{"formula": "substitutional Mo on Sc sites at the Σ5 (310)[001] STGB in L1₂ Al₃Sc", "case": "1.89 solute atoms/nm²", "xc": "DFT (r2SCAN)", "minimum Mo–Al separation [Å]": 2.70, "normal expansion relative to the clean grain boundary [Å]": -0.11}